Simulation summary

According to DFT-PBEsol, the band of the O-H stretch of hydrogen-bonded OH bonded to Si (the lower in wavenumber of 2 such; one mode per cell) at the reacting site before the step O-H* + O-SiCl3* → (O)2SiCl2* + HCl (earlier: SiCl4 binds at O-H and loses Cl as HCl) on amorphous SiO2 with 4.1 OH per nm² (1.5 nm² cell) (remark: not checked against measurements; one small patch, and a learned potential made the glass) has an infrared intensity (per cell, field normal to the surface) of 0.2 km/mol.
According to LAK on r2SCAN geometries, an O atom (bonded to 1 In and 2 Ga at 1.80 to 2.12 Å) in a-In–Ga–Zn–O with cation ratio In:Ga:Zn = 3:1:1 (defect-free, melt-quenched sample 1) (remark: such values missed their lab check; a learned potential made the glass) has a quadrupole coupling C_Q of ¹⁷O of 5.26 MHz.
According to LAK on r2SCAN geometries, an O atom (bonded to 2 In and 2 Zn at 1.96 to 2.13 Å) in a-In–Ga–Zn–O with cation ratio In:Ga:Zn = 1:1:4 (defect-free, melt-quenched sample 1) (remark: such values missed their lab check; a learned potential made the glass; the sign means little, as η is near 1) has a quadrupole coupling C_Q of ¹⁷O of 2.66 MHz.
According to optB88-vdW//rev-vdW-DF2, the decomposition of adsorbed C2H2 to adsorbed CHC and adsorbed H on aluminum-terminated θ-CuAl2(001) with 13.7 preadsorbed oxygen atoms per square nanometer (cell cross-section 1.46 nm^2) (remark: not checked against measurements; the surface itself rearranges; the layer rearranges into a lower form than its reference; an adsorbed state may be short-lived; the layer has a lower arrangement that the search missed; may include a further rebuilding of the surface) has a reaction energy (each species adsorbed separately) of -0.31 eV.
According to DFT (r2SCAN), the C11b WSi2 (332)[1-10] symmetric tilt grain boundary (remark: not checked against measurements) has a work of separation of 3.11 J/m².
At the ωB97X-D3(BJ) level, gaseous AlH2(OMe) (name: dihydrido(methoxo)aluminium) shows a Al-H distance (center to ligand) of 1.582 Å, a Al-O distance of 1.689 Å, a H-Al-H angle of 125 degrees, a smallest H-Al-O angle of 117 degrees and a largest H-Al-O angle of 119 degrees.
According to DD-r2SCAN + one-dimensional multiphonon theory with HSE06 coupling, a S(N) center in β-trisilicon tetranitride (nitrogen site having 3 silicon neighbours, mean distance 1.73 Å, excess of spin-up over spin-down worth 0 μB at charge +1 and 1 μB at charge 0) (remark: one charge is never the lowest (negative U); one vibration describes it poorly; the carrier changes its orbital on the way; such values missed their lab check badly, and real capture can be far faster) has a direct multiphonon capture cross-section at 300 K (hole capture at charge 0) of 1.9e-23 cm².
At the ωB97M(2) with measured sublimation enthalpies and rev-vdW-DF2's formation energy of the solid level, the reaction MoCl5(g) + Si2Cl6(g) + 11/2 H2(g) → MoSi2(s) + 11 HCl(g) (remark: the same calculation in ωB97M-V missed its lab check) shows a reaction enthalpy at 298 K of 2.11 eV.
At the DFT (r2SCAN) level, the Σ3 (11-1)/(-1-15)[1-10] asymmetric tilt grain boundary in rock-salt TiN (remark: not checked against measurements; a lower structure may exist) shows a grain boundary energy of 2.471 J/m² and an excess volume per area of 0.65 Å.
According to r2SCAN+rVV10, Mg-doped tetragonal (P42/nmc) ZrO2 with Mg on 3.12% of cation sites and compensating vacancies on 1.56% of O sites (epitaxial constraint: polar phase (111), biaxial strain -2%, orientation of lowest energy for this phase, 1 SQS, Zr31MgO63) has a mean Born effective charge of Mg of 2.33 e, a mean Born effective charge of Zr of 5.40 e and a mean Born effective charge of O of -2.69 e.
According to DFT (r2SCAN), H trapped at a vacancy of Ta in Ta2AlC in P63/mmc (1 Al and 2 Ta around the hydrogen atom) (remark: rough, from a coarse k-mesh) has a relaxation volume of -1.7 Å³.
According to r2SCAN+rVV10, a full inhibitor layer of trimethoxy(phenyl)silane (bound by SiPh(OMe)3 + H* → SiC8H11O2* + CH4O) on amorphous HfO2 film surface with an areal OH density of 6.7/nm² (1.19 nm² supercell, coverage of 2.5 molecules/nm²) (remark: one patch of a glass that a learned potential made; sensitive to the site) has a diameter of the widest opening once the most weakly held molecule is removed of 4.8 Å, a fraction of the surface covered by the molecules' van der Waals spheres of 0.97, a diameter of the widest opening of 0.8 Å and a mean height of the molecules' top atoms above the surface of 5.6 Å.
According to rev-vdW-DF2, the RuF4* → RuF3* + F* step on ruthenium/silicon-terminated CsCl-type RuSi(110) (remark: this method missed its lab check; the barrier may be too low, as DFT didn't follow the whole path; the barrier may be far too high, as the path may not begin at the reactant's lowest pose) has an activation barrier from the adsorbed reactant of 0.68 eV.
At the B2GP-PLYP-D3(BJ)//ωB97X-D3(BJ) level, gaseous CHFCl (name: chlorofluoromethyl radical) shows an adiabatic ionization energy of 8.41 eV and an adiabatic electron affinity of 1.04 eV.
At the r2SCAN-D4//ωB97X-D3(BJ) level, the gas-phase electron-impact dissociative ionization InCl(AsH3) + e⁻ → Cl⁺ + In(AsH3) + 2e⁻ (remark: not checked against measurements) shows a thermochemical threshold energy at 0 K of 17.50 eV.
At the r2SCAN + a Boltzmann size-effect model level, Ga in Cmcm (averaged over orientations, single crystal with fully diffuse surfaces) (remark: not checked against measurements; the lattice has imaginary phonons at 295 K in one or more functionals) shows a square-wire resistivity at 295 K (5 nm wide) of 25.5 μΩ cm, a square-wire resistivity at 295 K (10 nm wide) of 17.6 μΩ cm, a square-wire resistivity at 295 K (20 nm wide) of 13.6 μΩ cm and a square-wire resistivity at 295 K (50 nm wide) of 11.4 μΩ cm.